Simulation summary

bare cubic TaN(100), distorted, MoCl5 adsorbed, 1.54 nm² cell / r2SCAN+rVV10 (remark: includes a rearrangement of the surface; the ideal slab's distortion is peculiar to this cell) / shortest distance from the molecule's Cl to the surface's Ta 2.41 Å / shortest distance from the molecule's Mo to the surface's N 2.25 Å / largest relative Mo–Cl bond length change (elongation) in the adsorbed molecule 12 % / total Bader charge of the adsorbed molecule -1.80 e